Simulation summary

1. RhH(acac)(SH) formation from Rh(acac) and H$_{2}$S via gas-phase oxidative addition, acac: acetylacetonate: ωB97X-D3(BJ) product S-H distance for the bond that was broken 2.54 angstrom, S–H Mayer bond order in the product (broken bond) 0.08, Rh-S distance in the product (new bond) 2.21 angstrom, Mayer bond order between the newly bonded Rh and S atoms in the product 1.19, Rh-H distance in the product (new bond) 1.50 angstrom, Mayer bond order between the newly bonded Rh and H atoms in the product 0.93
2. transition state of the gas-phase oxidative addition Rh(acac)(CO) + H2S → RhH(acac)(SH)(CO), singlet path; acac: acetylacetonate: ωB97X-D3(BJ) distance between the S and H atoms of the bond being broken 1.84 angstrom, Mayer bond index of the breaking S···H bond 0.32, d(Rh–S) of the forming bond 2.30 angstrom, Mayer bond order between the bond-forming Rh and S atoms 0.90, d(Rh–H) of the forming bond 1.55 angstrom, Mayer bond order between the bond-forming Rh and H atoms 0.71